At the r2SCAN+rVV10 level, trigonal ordered Hg0.8Cd0.2Se in P3m1, trigonal shows a bulk over shear modulus of 4.28, a longitudinal sound speed of 3.04 km/s, a transverse sound speed of 1.28 km/s, a mean sound speed of 1.45 km/s, a Debye temperature of 141 K and a minimum lattice thermal conductivity of 0.33 W/(m K).